At the PBEsol level, the band of the antisymmetric deformation of CH3 bonded to Si (6 modes per cell) at the reacting site after the step O-H* + SiMe3Cl → O-SiMe3* + HCl on OH-terminated amorphous SiO2 (4.1 OH nm⁻²) (1.5 nm² cell) (remark: not checked against measurements; one small patch, and a learned potential made the glass; the product may have lower forms; rough, from few k-points) shows an infrared band strength per cell, summed over the two in-plane axes of 25 km/mol. According to PBEsol, the band of the umbrella of CH3 bonded to Si (3 modes per cell) at the reacting site after the step O-H* + SiMe3(NMe2) → O-SiMe3* + HNMe2 on OH/H-terminated Si(100)-(2×1) (one of each per dimer, all OH on the same side of the dimer row) (1.2 nm² cell) (remark: not checked against measurements; the product may have lower forms; rough, from few k-points) has an infrared band strength per cell, summed over the two in-plane axes of 110 km/mol.